First-principles data

With SCAN+rVV10, we obtain for the (001) surface of SrPdSi in P213 (13.0 Å film) an E$_{vac}$ − E$_{F}$ of 3.30 eV. Calculations on Y$_{8}$O$_{3}$N in C222 with optPBE-vdW (remark: doubtful: it includes the strain energy of another functional's geometry) yield an enthalpy of formation of -1.85 eV/atom. With MACE-MPA-0 (machine-learned potential), we obtain for Fe$_{5}$Ga (100) in C2/m (t$_{film}$ = 3.4 Å) a surface energy of 2.41 J/m^2. With PBEsol, we obtain for Ba$_{2}$MgAl$_{2}$As$_{4}$ in C2/m a θ$_{D}$ from elastic constants of 272.4 K.